First-principles data

crystal & space group & system & theory & remark & result \\
\hline
TiNF3* decomposition to TiF3* + N* on the mixed N–Ti termination of TiN(100) & - & - & harmonic transition-state theory on r2SCAN+rVV10//rev-vdW-DF2 & the same calculation in rev-vdW-DF2 missed its lab check on barriers; the saddle has no imaginary mode on a rigid slab & base-10 logarithm of the forward reaction rate constant in s⁻¹ at 200 °C -17.9; base-10 logarithm of the forward reaction rate constant in s⁻¹ at 300 °C -12.4; base-10 logarithm of the forward reaction rate constant in s⁻¹ at 400 °C -8.5; log10(k_rev/s⁻¹) at 300 °C, per site at unit coverages 12.9 \\
gaseous ZnMeEt⁺ & - & doublet, cation of: ethyl(methyl)zinc & ωB97X-D3(BJ) & - & Hirshfeld atomic charge of Zn 0.65 e; net Hirshfeld charge on the Me ligand 0.02 e; charge on the ethyl moiety from Hirshfeld population analysis 0.33 e; Hirshfeld spin on Zn 0.10; CH3 spin population (Hirshfeld) 0.21; Hirshfeld spin population on the ethyl ligand 0.69 \\
beta-MoSi2 & P6222 & interstitial Al, with the pure elements as reservoirs & HSE & an unsure finite-size correction; a lower state may be missing; the guest may have taken a host atom's site; not checked against measurements & defect formation energy at mid-gap 6.98 eV; most stable charge state with the Fermi level at midgap 1 e; defect formation energy ΔHD,q (q = +3, EF = EV) 6.23 eV; defect formation energy ΔHD,q (q = +2, EF = EV) 6.45 eV; defect formation energy ΔHD,q (q = +1, EF = EV) 6.71 eV \\
cyclo[CH2CH2CH2CH2CH2] adsorbed on Si-terminated TaSi2(10-12) & - & - & optB88-vdW//rev-vdW-DF2 & the same calculation in rev-vdW-DF2 missed its lab check on binding energies & harmonic ΔG_ads at 200 °C, 10 Pa 0.60 eV; harmonic ΔG_ads at 300 °C, 10 Pa 0.83 eV; harmonic ΔG_ads at 400 °C, 10 Pa 1.05 eV \\
gas-phase dissociative electron attachment e⁻ + MgCp2 → MgCp⁻ + Cp & - & - & r2SCAN-D4//ωB97X-D3(BJ) & not checked against measurements & reaction threshold energy from thermochemistry at 0 K 2.58 eV \\
wurtzite GaN with 25% Mg and 25% Zr on the cation sublattice & - & unstressed, one Ga24Mg12Zr12N48 SQS, uniform polarity inversion across the flat-layer hexagonal state & r2SCAN+rVV10 & - & saddle-point volume per cation site 24.22 Å^3; transition-state c/a ratio 1.301; computed energy band gap (at the transition state) 1.6 eV \\
α-Al2O3 & R-3c & Mg on Al's site next to a vacancy of Al, charge -1, spin 1/2, about C1 symmetry, nucleus: O with 3 Al at 1.86 to 1.92 Å, with the most spin & r2SCAN on HSE06 geometries & the ground state is unsure; in a test radical the isotropic part was over 25% off the all-electron value & a_iso(¹⁷O) -91.5 MHz; ¹⁷O anisotropic hfi parameter (A∥ − a)/2 -111 MHz \\
Ga–P bond cleavage in Ga(OH)2(H2O)-PH2 (a cluster model of GaP) by HBr in aqueous solution & - & route starting with metal binding of the new group, in 1 M pre-associated etchant with 3 extra explicit solvent waters & DLPNO-CCSD(T)/CBS//B3LYP-D4 plus ωB97M-V/SMD solvation & this method missed its lab check; the change with temperature is unreliable; the metal has fewer neighbors than in many solids, so may react far more easily than its film; the metal may hold too few waters; ωB97M-V's barriers on metals are below measured ones & log10(k_Eyring/s⁻¹) per bond at 80 °C with 1 mol/L pre-associated etchant 1.7 \\
amorphous InGaZnO4 & - & In atom (neighbours O at 2.06, 2.09, 2.13, 2.18 and 2.27 Å; nearest metal Ga at 2.95 Å; 5.28 Å from the defect) at an O vacancy holding one H (charge 0; as H on metal; the missing O was bonded to 2 In and 1 Zn; nearest metals In at 1.9 Å, In at 2.2 Å, Zn at 2.4 Å, Ga at 3.4 Å and Ga at 3.6 Å) & HSE06 on r2SCAN geometries & not checked against measurements; a learned potential made the glass; it may ionize in a larger cell; this method's Ga and In couplings were 30 to 70% too small in two measured radicals; the isotropic part lacks core polarization; this form is never the stable one in HSE06 & ¹¹⁵In isotropic hyperfine coupling constant 80.0 MHz; ¹¹⁵In hyperfine coupling tensor principal component (smallest in magnitude) 78.0 MHz; ¹¹⁵In A-tensor principal value (middle by absolute value) 79.0 MHz; principal value of A(¹¹⁵In) with the largest magnitude 83.0 MHz \\
5-atom Cu cluster on clean Si(100), p(2×2) asymmetric-dimer reconstruction & - & most stable cluster geometry obtained, surface reaction not included & rev-vdW-DF2 & the same calculation in r2SCAN+rVV10 missed its lab check; rests on an intact structure that is metastable against reacting with the surface & −E_form per atom of the adsorbed cluster, relative to isolated adatoms (positive = stable) 0.28 eV; energy per atom relative to the bulk metal 0.44 eV; average energy per atom needed to remove all atoms of the cluster from the surface to vacuum as free atoms 3.16 eV; dissociation energy into adsorbed 3-atom and 2-atom clusters 0.44 eV \\
MoF6 adsorbed on 4H-SiC(0001), with one H on each top Si atom & - & coverage 1.02 per nm², intact & HSE06-D3//r2SCAN+rVV10 & not checked against measurements; the gap nearly closes, so it's sensitive to the cell and method & energy of adsorption, negative when adsorption is favorable -0.31 eV \\
intermediate for Ge-Si bond breaking in wet etching of SiGe by aqueous OH⁻ (cluster model Ge(SiH3)3-SiH3) & - & 3 further explicit waters, etchant at 1 mol/L, direct path with no adduct; at this point: with the bond broken and a new group on the center & ωB97M-V/SMD//B3LYP-D4 & - & Wiberg bond index of the Ge–Si bond to the leaving group 0.03; partial charge on the central Ge from IAO population analysis 0.28 e; IAO charge on the leaving Si -0.27 e; Wiberg bond order of the new Ge–O bond 0.71 \\
elementary step HCOO* + * → CO2* + H* on Ni(111) & - & - & RPBE//rev-vdW-DF2 & - & ETS − EIS, with the adsorbed reactant as initial state 1.16 eV \\
a-Ta2O5 slab with 4.7 surface OH per nm² & - & reaction O-H* + MoCl5 → O-MoCl4* + HCl at a full inhibitor layer of bis(dimethylamino)dimethylsilane (bound by SiMe2(NMe2)2 + H* → SiC4H12N* + C2H7N; 3.1 per nm²), less one molecule per cell,, cell footprint 1.27 nm², gas pressure set to 10 Pa & transition-state theory on r2SCAN+rVV10 & not checked against measurements; an unconfirmed saddle; one patch of a glass that a learned potential made; other bonds change too; the slab has a lower form; with estimated vibrations & decadic logarithm of the reaction probability per incident molecule at 400 °C -0.4 \\
Ru(0001) surface with a 1/4 ML p(2×2) oxygen adlayer in hcp hollow sites & - & O atom (bonded to O, and to 2 Ru of the surface) of intact adsorbed O3, areal coverage of 0.99 per square nanometer & PBEsol ΔSCF on r2SCAN+rVV10 geometries & not checked against measurements; at best metastable, as a reacted form is lower & O 1s BE shift vs. O bound to O in O3(g), with the adsorbate-free surface's work function added -5.04 eV \\
aqueous [Ni(C9H6NO)(H2O)4]⁺ & - & octahedral, triplet, ligand bound by 1 phenolic O and 1 ring N; ligand, in any protonation state: 8-hydroxyquinolinate & ωB97M-V/SMD//B3LYP-D4 with no outer waters & - & Wiberg bond order from Ni to the ligand's phenolic O 0.23; Wiberg bond order of the Ni–N(ring) bond 0.23; minimum nickel–water Wiberg bond index 0.14; maximum Ni–OH₂ Wiberg bond index 0.15 \\